Compound	Space group	Case	Method	Remark	Quadrupole coupling eQVzz/h of ⁶⁹Ga [MHz]	Net spin on the atom (in its Voronoi cell) [electrons]
wurtzite GaN	P63mc	Mn on Ga's site next to a vacancy of Ga, charge -2, spin 3/2, about Cs symmetry, nucleus: Ga with 4 N at 1.94 to 1.96 Å, 3.21 Å from the atom with the most spin, mean of 2 alike	r2SCAN on HSE06 geometries	may be spin-contaminated	4.80	0.003